First-principles data

TaNiGa intermetallic (Cmcm, orthorhombic), (010) biaxial strain, ε = -1% | r²SCAN | maximum distance from Ta to its first-shell neighbors 2.933 Å | strain along the (010) plane normal 1.399 %